Co2Si (Pnma), (001) surface, 3.5 Å film by DFT-PBEsol -> surface energy 2.7 J/m2